Simulation summary

## initially bare Al(100), then modified (added F: 12.6 per nm²), recoil ejection of Al from the surface, kick along the outward normal to the Al atom, which has 6 Al-F and 2 Al-Al bonds to the surface and lies 1.16 Å below the highest atom, 1.27 nm² cell at 0 K, one trajectory after a recoil of 13.11 eV
r2SCAN molecular dynamics results
upward displacement of the Al atom at 5.74 fs: 0.54 angstrom
upward displacement of the Al atom at 12.86 fs: 1.06 angstrom
upward displacement of the Al atom at 20.32 fs: 1.51 angstrom
upward displacement of the Al atom at 30.25 fs: 2.04 angstrom
upward displacement of the Al atom at 40.91 fs: 2.58 angstrom
upward displacement of the Al atom at 50.21 fs: 3.03 angstrom